DFT results

Within transition-state theory on rev-vdW-DF2//r²SCAN+rVV10, the reaction [C4H9S]* + MoCl5 → Cl* + [C4H9S]MoCl4 at a full inhibitor layer of butanethiol (bound by BuSH + F* → C4H9S* + HF; 4.2 per nm²), less one molecule per cell, on F-terminated amorphous HfO$_{2}$ (6.7 F nm⁻²) (1.19 nm² periodic slab, gas held at 10 Pa) (remark: not checked against measurements; from a constrained structure, not a true saddle; one patch of a glass that a learned potential made; the slab has a lower form; the top may be a constrained point on the way into the layer; with estimated vibrations) is found to have a log10 of the site-normalized net reaction rate in s⁻¹ at 250 °C, with competing channels neglected of 1.4, a log10 of the site-normalized net reaction rate in s⁻¹ at 400 °C, with competing channels neglected of 0.8 and a log10 of the site-normalized net reaction rate in s⁻¹ at 550 °C, with competing channels neglected of 0.4.